crystal; space group; theory; electron effective mass m* [mₑ]
Rb3UO4; #65; r2SCAN+U; 0.85
Ca5P3H; P63/mcm; DFT (r2SCAN); 1.20